Simulation summary

Q: What does PBEsol on r2SCAN geometries give for a recoiling As atom in InGaAs2 (CuAu-ordered zinc blende structure, bonded to 2 Ga and 2 In, 144-atom cell at 0 K, kicked along [1 -0.47 -0.69], 56° from pointing at a bonded neighbour, on a line that passes 1.2 Å from the In atom 4.8 Å ahead, one trajectory after a recoil of 13.1 eV) (remark: not checked against measurements)?
A: The energy stored in the relaxed damage is 5.21 eV.

Task: estimate the RPBE on r2SCAN geometries result for the F PKA in aluminum fluoride (α-AlF3 structure, bonded to 2 Al, 176-atom cell at 0 K, kicked along [-0.58 -0.37 0.94 1], 82° from pointing at a bonded neighbour, on a line that passes 0.9 Å from the F atom 2.8 Å ahead, one trajectory after a recoil of 18.8 eV) (remark: not checked against measurements).
Answer: energy stored in the relaxed damage 5.50 eV